Calculated properties

optB88-vdW run on WMoSe4 (space group Pmmn), sheet, 1 layer finished: cleavage energy = 0.41 J/m²
LAK run on WMo3Te5Se3 (space group Pm) finished: harmonic average of the effective mass of holes over crystal directions = 1.409 m_e
DFT (PBE) run on TiNbO4 (space group I-4m2), (100) surface, 5.9 Å film finished: work function = 3.60 eV
DFT (PBEsol) run on Cr3MnGaAl (space group P4mm), (110) surface, 4.1 Å film (remark: doubtful) finished: D(E) averaged from about 0.2 eV below to about 0.2 eV above E_F = 0.672 states/eV per atom
PBE+D3(BJ) run on Sb₄SeS₅ (space group P1, triclinic), Se_Sb⁰ (site 2 of 4), 30 atoms per supercell (remark: doubtful: the moment doesn't fit the electron count, so bands are partly filled on this k-mesh) finished: M_tot per cell = 0.881 μ_B, maximum spin magnetic moment on a single atom = 0.178 μ_B
DFT (PBEsol) run on PtPb (112̄0) surface (space group P6₃/mmc, hexagonal), thickness t = 6.5 Å finished: surface energy = 0.92 J/m²
optB88-vdW run on Ru₂Al₃ (space group I4/mmm, tetragonal), V_Al⁰ (next to 9 Al and 5 Ru), 25 atoms per supercell finished: D(E) averaged from about 0.4 eV below to about 0.4 eV above E_F = 0.444 states/eV per atom
PET-MAD-S 1.6 (machine-learned potential) run on AgAl (112̄0) surface (space group R3̄m, rhombohedral), thickness t = 8.9 Å finished: surface energy = 1.06 J/m²
r2SCAN meta-GGA run on Si₈C₇Ge (space group Pm, monoclinic), In_Si (site 1 of 8), 1 of 16 replaced finished: substitution energy E_sub = 0.82 eV
vdW-DF-C09 run on AgCu₅Sn₂ (space group Pmm2, orthorhombic), Li_Ag, 1 of 4 replaced finished: D(E) averaged from about 0.4 eV below to about 0.4 eV above E_F = 0.258 states/eV per atom
r2SCAN meta-GGA run on Ti₂SnGeO₈ (space group Immm, orthorhombic) finished: conduction-band effective mass = 0.67 m_e
DFT (PBE) run on GaAs, Si_Ga, 1 of 16 replaced finished: calculated energy gap between occupied and unoccupied states = 0.000 eV
DFT-LDA run on MnP, slab cut parallel to the (100) plane, ~8 Å thick, outermost P replaced by B finished: magnetization M = 0.84 μB per atom
LAK run on Bi₂Ti₄O₁₁ (space group C2/m, monoclinic), P_O (site 2 of 6), 4.55% P doping (remark: doubtful) finished: M_tot per cell = 1 μ_B, maximum spin magnetic moment on a single atom = 0.334 μ_B
EAM (force field) run on PtNi₅ (space group Pmmm, orthorhombic) finished: cell volume per atom = 11.3 Å3/atom
SevenNet-0 (machine-learned potential) run on diamond-cubic Ge (space group Fd-3m), B substituting for Ge, 1 in 54 finished: substitution energy E_sub = 1.04 eV